First-principles data

trigonal Pt2Al3 (space group P-3m1, no. 164), off-stoichiometric, +0.2 at.% Al by RPBE + transition-state theory with r2SCAN vibrations (remark: the same calculation in r2SCAN missed its lab check on diffusion in compounds; a lower path may exist) => diffusion activation energy Q of Pt in the c direction at 300 °C (net atomic transport, not tracer) 3.17 eV, log₁₀ of the c-axis Pt diffusivity for net mass transport (not the tracer diffusivity) in cm²/s at 100 °C -44.5, log₁₀ of the c-axis Pt diffusivity for net mass transport (not the tracer diffusivity) in cm²/s at 300 °C -29.5, log₁₀ of the c-axis Pt diffusivity for net mass transport (not the tracer diffusivity) in cm²/s at 400 °C -25.4